Calculated properties

| compound | space group | case | method | surface energy per unit area [J/m2] |
|---|---|---|---|---|
| (11-20) Co6PdNi surface | P3m1, no. 156 | 3.8 Å film | EAM (force field) | 2.14 |